Calculated properties

r2SCAN+rVV10 predicts that the removal of one surface atom as SiBr(g) on 4H-SiC(000$\bar{1}$)–H (one H per topmost C) after Br substitution at 12.2 sites per nm² (0.98 nm² cell) (remark: not checked against measurements; a rebuilt layer, which a real surface needn't reach; an upper bound; on the hexagonally stacked one of this polytype's two terraces) has a removal energy (at the easiest site found, with any ligands taken from the surface) of 4.99 eV.